First-principles data

We ran DD-r2SCAN on Ir_{Zr} in monoclinic ZrO2 in No. 14 (μ_tot(q = +3) = 4 μB, μ_tot(q = +2) = 3 μB) (remark: the spin is unsure; such values missed their lab check) and found that its ħΩ (charge +3, +3/+2 configuration coordinate) is 34 meV, its Franck–Condon shift d_FC in charge state +2, from the geometry of charge state +3 is 1.26 eV, its dimensionless Huang–Rhys coupling constant S for the defect relaxing in charge state +2 from its charge +3 geometry is 30, its ħΩ (charge +2, +3/+2 configuration coordinate) is 37 meV and its emission linewidth at 0 K for electron capture by the +3 charge state is 0.56 eV.
When the gas-phase protolysis Rh(CH2CHCHCH2)Cp + PH3 → Rh(CH2CHCHCH2)(PH2) + CpH is calculated with ωB97M-V//ωB97X-D3(BJ) (remark: this method missed its lab check on activation energies; the saddle lies below the separated products), the activation enthalpy ΔH‡ at 298 K for the singlet pathway from isolated reactants is 134.3 kJ mol⁻¹.
When the reaction Si-N + HCl → Si-Cl + H-N of one molecule with one Si-N bond in silicon-rich hydrogenated amorphous silicon nitride (SiN:H) with 13% H (modelled as Si52N56H16) (at one 1.76 Å bond picked for a low transition state, with the attacked Si bonded to 3 N and 1 Si, and the leaving N to 3 Si at angles of 106° and 117° to the bond, with the molecule beside it, before it reacts) is calculated with r2SCAN+rVV10 (remark: the glass is a bond-switching model), the Si–N distance (attacked atom to leaving atom) is 1.76 Å, the distance from the molecule-derived Cl to the attacked Si site is 4.68 Å, the r(Cl_mol···H_transferred) is 1.30 Å and the separation between the departing nitrogen and the hydrogen being transferred is 4.14 Å.
We ran DD-r2SCAN on C on Si's site next to Ge on Si's site in alpha-quartz SiO2 in P3221 (net spin 0 μB at charge 0 and 1 μB at charge -1) (remark: one charge is never the lowest (negative U); from an extrapolated curve; such values missed their lab check) and found that its Franck–Condon shift d_FC in charge state -1, from the geometry of charge state 0 is 3.00 eV.
We ran LAK with a full core hole on r2SCAN geometries on an O atom (neighbours Ga at 1.84 Å (which has 4 O), Ga at 2.05 Å (5 O), In at 2.21 Å (6 O), In at 2.43 Å (6 O); 2.68 Å from the defect) at an O vacancy (charge 0; the missing O was bonded to 1 In and 2 Ga; nearest metals Ga at 1.5 Å, In at 2.1 Å, Ga at 2.1 Å, In at 3.0 Å and In at 3.5 Å) in amorphous oxide of In and Ga in the atomic ratio 2:1 (spectrum broadened by 1 eV, photon energies calibrated using the experimental ZnO peak) (remark: such values missed their lab check; a learned potential made the glass) and found that its leading-edge position of the O K-edge XAS at σ_abs = 0.25 Mb is 532.20 eV, its centroid energy of the O K-edge absorption spectrum between 528 and 548 eV is 538.28 eV, its O K-edge XAS peak position (1st of 2 peaks) is 534.2 eV and its energy position of oxygen K-edge XANES peak 2 of 2 is 540.7 eV.
We ran HSE06+D3(BJ) on the N-decorated V_O near the interface between amorphous HfO2 and monolayer WS2 (1.1 Å deep in a-HfO2, measured from interface 1) (remark: one site in one model) and found that its net spin polarization N↑ − N↓ in charge state +1 is 0.00 μB, its d_min of the N atom (bond to S, q = +1) is 1.554 Å and its IAO charge of the N atom, charge state +1 is -1.02 e.
We ran optB86b-vdW on a bilayer of GaSe-type GaInSe2 (Se-Ga-In-Se from the bottom) on ZrSe2 in AbC BaaB stacking (sites labeled bottom to top, uppercase for anions and lowercase for cations, strained to the same lattice parameter) (remark: not checked against measurements) and found that its absolute VBM position (referenced to the vacuum above) is -6.042 eV and its conduction band minimum relative to the top vacuum level is -5.569 eV.
When a surface Hf atom (bonded to 5 O, and to 2 F of the adsorbate; 1.1 Å below the adsorbate-free surface's top heavy atom) beside reacted NF3 (split into N (on O) and 3 × F (on Hf)) on HfO2(001) (monoclinic, clean surface) (θ = 0.95 nm⁻²) is calculated with PBEsol ΔSCF on r2SCAN+rVV10 geometries (remark: its lab check passed, but had no case like this; the surface is metastable, as it has a lower form; its calibration, in a metal, may not carry over; other products may be lower; less sure for a transition metal in a compound), the Hf 4f7/2 BE (vs. E_vac of the adsorbate-free surface, one-point calibration to experiment) is 22.18 eV.
When the aqueous [Ga(C2H4NO2)3] complex (octahedral, singlet, ligand bound by 3 amine N and 3 carboxyl O; ligand, in any protonation state: glycinate) is calculated with ωB97M-V/SMD//B3LYP-D4 with no outer waters, the HOMO energy is -10.138 eV, the LUMO energy (may be a diffuse state) is 0.660 eV, the continuum solvation free energy ΔG_solv is -250.1 kJ mol⁻¹ and the total dipole μ_tot is 13.93 D.
When an In atom (with a share of the trapped electrons; neighbours O at 2.08, 2.11, 2.13 and 2.28 Å; nearest metal In at 2.94 Å; 1.83 Å from the defect) at an O vacancy (charge 0; the missing O was bonded to 3 In; nearest metals In at 1.6 Å, In at 1.8 Å, In at 2.3 Å, Ga at 3.6 Å and In at 3.8 Å) in amorphous In-Ga oxide (In:Ga = 3:1) is calculated with DFT (r2SCAN) (remark: such values missed their lab check, which had only other elements; a learned potential made the glass; the sign means little, as η is near 1), the ¹¹⁵In NMR quadrupolar coupling parameter C_Q is -116 MHz and the asymmetry parameter η of the electric field gradient tensor is 0.93.
When an N atom (bonded to 2 C and Hf, and to Zn of the surface; one of 2 alike) of intact adsorbed Hf(NMe2)4 on hydroxyl-covered wurtzite-type ZnO(0001) bearing 5.6 bridge-bonded OH groups per square nanometer (θ = 0.92 nm⁻²) is calculated with HSE06 ΔSCF on r2SCAN+rVV10 geometries (remark: its lab check passed, but had no case like this; the slab has an unscreened polarization field; the slab's own field lowers the top's lines by roughly 0.2 eV against the substrate's; a bond of the surface opens), the N 1s BE (vs. E_vac of the adsorbate-free surface, one-point calibration to experiment) is 401.28 eV.
We ran hybrid DFT (HSE06) on the Ti_{Hf}–La_{Zr} center in ordered Hf0.5Zr0.5O2 in No. 7 (polar orthorhombic phase, Hf and Zr in alternate (001) planes, charge 0, spin 1/2, about C1 symmetry, nucleus: Zr with 7 O at 2.03 to 2.29 Å, 2.17 Å from the atom with the most spin) (remark: a lower, rearranged state exists) and found that its ⁹¹Zr quadrupole coupling constant C_Q is 34.9 MHz, its η_Q is 0.23, its net unpaired spin inside the atomic Voronoi polyhedron is -0.016 electrons, its N_s↑ − N_s↓ in the atom's PAW sphere is -0.003 electrons, its net p-electron spin within the atom's projector augmented-wave sphere is -0.001 electrons and its integrated d spin density inside the atomic PAW sphere is -0.011 electrons.
We ran DFT (r2SCAN) on sodium hopping between interstitial positions in Nb4N3 in No. 139 and found that its q_Bader(Na) at the transition state is 0.72 e, its magnetic moment of Na at the transition state is 0 μB, its transition-state relaxation volume is 18.9 Å³, its d_min(Na-N) at the TS is 1.97 Å and its d_min(Na-Nb) at the TS is 2.27 Å.
We ran r2SCAN + transition-state theory with r2SCAN vibrations on CuAl in No. 12 (off-stoichiometric, +0.2 at.% Al, cell angle beta = 125 deg) (remark: this method missed its lab check on diffusion in compounds; leaves out a mechanism that could be faster; a lower path may exist) and found that its V_a of D_Al parallel to the a-axis (net-transport diffusivity, not tracer) is -0.01 atomic volumes.
When Na_{Al} in AlN (charge 0, spin 1, about Cs symmetry, nucleus: Al with 4 N at 1.87 to 1.91 Å, 1.91 Å from the atom with the most spin, mean of 2 alike) is calculated with r2SCAN on HSE06 geometries (remark: the isotropic part lacks core polarization), the ²⁷Al isotropic hyperfine coupling constant is -11.7 MHz and the ²⁷Al anisotropic hyperfine constant b (A∥ = a + 2b) is 0.41 MHz.
When the Zr_{Y}–Ca_{Y} center in C-type Y2O3 (most stable geometry for each charge state) is calculated with DD-r2SCAN (remark: the supercell may bias an open shell's anisotropy; not checked against measurements), the lowest eigenvalue of the elastic dipole tensor in charge state -1, with the Fermi level at the VBM (positive for lattice expansion) is -4.6 eV, the middle of the three eigenvalues of the elastic dipole P, charge state q = -1, Fermi level pinned at the VBM, P > 0 for expansion is -3.3 eV and the most positive principal value of the elastic dipole tensor for charge state -1, Fermi level pinned at the VBM (positive for an expansive defect) is 0.2 eV.
We ran HSE06 on r2SCAN geometries on Ta-doped anatase TiO2 (I41/amd) with 6.25% of the Ti sites substituted (1.8×10²¹ cm⁻³) (non-SOC calculation, ordered array of neutral impurities, host at its undoped r2SCAN lattice constants) (remark: this method missed its lab check) and found that its conductivity effective mass along c (pristine host, rigid-band model, same electron density) is 10.8 m_e and its optical mass tensor component normal to c for undoped host bands rigidly filled to the same electron density is 0.698 m_e.
We ran PBE0-D3(BJ)/SMD//B3LYP-D4 on the aqueous cleavage of the W-O bond of WO2(OH)-OWO2OH (a cluster model of WO3) by H3PO4 (4 further explicit waters, etchant at 1 mol/L, a path on which the metal first binds the new group) (remark: this method missed its lab check; includes the metal's uptake of water; the metal may hold too few waters; forms with a further bridge, which can be much lower, were left out) and found that its ΔG(separated reactants → reactant complex) at 25 °C is -38.7 kJ mol⁻¹, its G_rel of the 1st intermediate (intact bond, new metal-bound group other than H2O, T = 25 °C, referenced to separated reactants) is -7.2 kJ mol⁻¹, its Gibbs free energy of the second transition state (H transfer) relative to the separated reactants at 25 °C is -14.4 kJ mol⁻¹, its Gibbs free energy of the second intermediate (bond intact, new non-water ligand on the metal) relative to the separated reactants at 25 °C is -32.0 kJ mol⁻¹, its ΔG(separated reactants → H-transfer TS3) at 25 °C is -17.4 kJ mol⁻¹ and its free energy of intermediate 3 with respect to the isolated reactants at 25 °C (bond not yet cleaved, metal bearing a new group other than water) is -21.1 kJ mol⁻¹.
When Ir_{Ge} in Ge (most stable geometry for each charge state) is calculated with hybrid DFT (HSE06), the defect relaxation volume in charge state +1 at E_F = E_VBM is -3.4 Å³, the charge-state +1 relaxation volume, Fermi level pinned to the conduction band edge is 4.7 Å³, the strain derivative of the defect formation energy, dE_f/dε, for biaxial tension in the (001) plane, q = +1, E_F at the VBM is 20 meV/% and the dE_f/dε (uniaxial stress ∥ [110], tensile ε > 0, q = +1, E_F = E_VBM) is 10 meV/%.
We ran dielectric-dependent range-separated hybrid r2SCAN on substrate-free 1L 2H-WS2 containing an intralayer Nb interstitial (remark: the same atoms are lower as another defect; such values missed their lab check) and found that its (+/0) donor level above the valence band is 0.73 eV, its (+/0) donor level below the conduction band is 2.20 eV, its ε(+1/0) vs. vacuum is -5.70 eV, its (0/−) acceptor level above the valence band is 1.70 eV, its (0/−) acceptor level below the conduction band is 1.23 eV and its ε(0/-1) vs. vacuum is -4.73 eV.
We ran CCSD(T)//ωB97X-D3(BJ) on the gas-phase dissociative ionization e⁻ + TaF4(NHMe) → TaF3(NHMe)⁺ + F + 2 e⁻ (remark: not checked against measurements) and found that its thermochemical onset at 0 K is 12.81 eV.
When the ionization equilibrium [Bi(SO4)(H2O)6]⁺ ⇌ H⁺ + [Bi(SO4)(OH)(H2O)5] in aqueous media (ligand, in any protonation state: sulfate) is calculated with PBE0-D3(BJ)/SMD//B3LYP-D4 with no outer waters and a literature proton hydration energy (remark: the same calculation in ωB97M-V/SMD missed its lab check; the method's mean absolute error on like measurements is 4.1 log units), the ionisation constant pKa at 25 °C is 3.2.
When the gas-phase ligand-exchange reaction Nb(CH3)3Cl2 + BH3 → NbH(CH3)2Cl2 + BH2CH3 is calculated with PW6B95-D3(BJ)//ωB97X-D3(BJ) (remark: not checked against measurements; part of the path wasn't followed, so the barrier may be higher), the singlet TS enthalpy at 298 K with respect to the isolated reactants is 16.0 kJ mol⁻¹.
We ran r2SCAN-D4//ωB97X-D3(BJ) on the gas-phase reaction of CrO2Cl2 with HN(CH3)2 giving CrO2(N(CH3)2)Cl and HCl (remark: the same calculation in ωB97M-V missed its lab check on transition metals' reaction enthalpies) and found that its molar reaction enthalpy Δ_rH at T = 298 K is -27.0 kJ mol⁻¹.
When the band of the symmetric Si-Cl stretch of Cl bonded to Si (mixed with the skeletal bend at Si bonded to two Cl, O and Si; the 3rd highest in wavenumber of 3 such; one mode per cell) at the reacting site before the step O-Si(SiCl3)Cl2* + H2O → O-Si(SiCl3)Cl(OH)* + HCl (earlier: Si2Cl6 binds at O-H and loses Cl as HCl; SiCl3 = trichlorosilyl) on amorphous InGaZnO4 surface model (OH coverage = 6.9 nm⁻²) (1.2 nm² supercell) is calculated with r2SCAN+rVV10 (remark: not checked against measurements; one small patch, and a learned potential made the glass), the infrared band strength per cell for out-of-plane polarisation is 14 km/mol.
We ran DFT (r2SCAN) on vacancy-mediated migration of potassium in TaN in No. 189 (occupying the Ta lattice site, associated with a missing Ta atom) (remark: this method missed its lab check; may not be converged with the cell's size) and found that its E_a for diffusion at constant c_v is 4.21 eV.
We ran hybrid DFT (HSE06) on interstitial Cu in rutile SnO2 in P42/mnm (charge +2, 1 unpaired electron) and found that its Cu–O interatomic distance (2 closest O neighbours) is 1.85 Å, its Cu–O stretching force constant for the 2 nearest O neighbors is 14.1 eV/Å², its Cu–O distance (3rd to 6th nearest O atoms) is 2.21 Å and its Cu–O stretching force constant for the 3rd to 6th nearest O atoms is 1.0 eV/Å².
When an O vacancy holding one H (charge 0; as H on metal; the missing O was bonded to 2 Ga and 1 Zn; nearest metals Zn at 1.7 Å, Ga at 2.1 Å, Ga at 2.1 Å, Ga at 3.4 Å and Zn at 3.4 Å) in amorphous oxide of Ga and Zn in the atomic ratio 1:2 is calculated with hybrid DFT (HSE06) (remark: not checked against measurements; a learned potential made the glass; it may ionize in a larger cell), the energy measured from the midpoint of the two neighbouring charge states' energies (never thermodynamically stable if positive) is 0.41 eV.
We ran rev-vdW-DF2 on an ordered monolayer of the sulfonic acid C12H26O3S (R-SO3H → RSO3* + H*, R = dodecyl, H* on a surface anion) on α-Al2O3 (surface orientation (1-102), no adsorbates) (areal density 2.74 nm⁻², 2-molecule supercell) and found that its count of tail torsion angles in the gauche state is 0 per cell, its avg. no. of bonds to substrate is 2 per molecule and its mean d(O_mol–Al_surf) is 1.92 Å.
When Ni/Si-terminated NiSi(010) with one Si atom 5.0 Å below the surface replaced by Mo (axes chosen so that b < a < c) is calculated with r2SCAN+rVV10 on rescaled rev-vdW-DF2 geometries (remark: the same calculation in rev-vdW-DF2 missed its lab check on pure metals), the ΔE_sub (Mo from Mo(s), Si to Si(s)) is 3.08 eV.
When the reaction Ru(PhEt)(chd)* → Ru(chd)* + PhEt* on Ru(10-15) precovered with 5.9 NH per nm² (1.69 nm² cell, PhEt: ethylbenzene, chd: 1,3-cyclohexadiene) is calculated with RPBE//rev-vdW-DF2 (remark: a bond is so stretched that an adsorbate may be little more than its pieces; the layer rearranges into a higher form than its reference, and a lower one may exist; an adsorbate's ring lies on the surface, and has nearly left its metal; it may split as it lands; the search may have missed a lower arrangement of the layer; the reactant is unbound in this method, so this means little), the transition-state energy relative to the adsorbed reactant is 0.39 eV.
We ran HSE06 on r2SCAN geometries on an O atom (bonded to 1 In, 2 Ga and 1 Zn; 3.00 Å from the defect) at interstitial H (charge -1; as a hydroxyl; nearest metals Zn at 2.2 Å, In at 2.4 Å, In at 2.6 Å, In at 2.8 Å and Ga at 3.3 Å) in amorphous In-Ga-Zn-O (In:Ga:Zn = 2:3:1) (remark: such values missed their lab check; a learned potential made the glass; metals trap two of the electrons, and in HSE06 such forms are almost never as stable as charge +1) and found that its ¹⁷O C_Q is 6.77 MHz.